First-principles data

Within r2SCAN+rVV10, the surface obtained by adsorbing 0.9 HF per nm² on bare a-Al2O3 (in-plane supercell area: 1.11 nm2) (remark: a rebuilt layer, which a real surface needn't reach; from a provisional projection; one patch of a glass that a learned potential made) is found to have a mean F-Al ICOHP (added F bonded to 1 Al) of -7.61 eV and a mean F-Al bond order ICOBI (added F bonded to 1 Al) of 0.65. Within r2SCAN+rVV10, F adsorbed on clean Al(100), coverage 9.4 nm⁻² (in-plane supercell area: 1.27 nm2) (remark: a rebuilt layer, which a real surface needn't reach; from a provisional projection) is found to have a mean F-Al ICOHP (added F bonded to 2 Al, with at least one of those over 0.6 Å above it) of -4.98 eV and a mean F-Al bond order ICOBI (added F bonded to 2 Al, with at least one of those over 0.6 Å above it) of 0.37. RuAl(110) slab, initially bare, with F surface coverage of 8.0 atoms per square nanometre (in-plane supercell area: 1.00 nm2) was studied in r2SCAN+rVV10 (remark: a rebuilt layer, which a real surface needn't reach; from a provisional projection; r2SCAN+rVV10's magnetism here may be an artefact), where its mean F-Al ICOHP (added F bonded to 2 Al) equals -4.53 eV and its mean F-Al bond order ICOBI (added F bonded to 2 Al) equals 0.36. AlN(10-10), with one NH2 on each top Al and one H on each top N, after adsorbing 1.1 HF per nm² (in-plane supercell area: 0.93 nm2) was studied in r2SCAN+rVV10 (remark: from a provisional projection), where its mean F-Al ICOHP (added F bonded to 1 Al) equals -7.32 eV and its mean F-Al bond order ICOBI (added F bonded to 1 Al) equals 0.57.